First-principles data

Compound	Case	Functional	Electronic DOS in a window of about ±0.2 eV centered on the Fermi energy [states/eV per atom]	Average Fermi velocity [10⁵ m/s]	Average of the two in-plane principal stresses (tension taken as positive) [GPa]
bcc elemental tantalum	(110) biaxial strain, ε = +3%	TPSS	1.423	5.586	7.590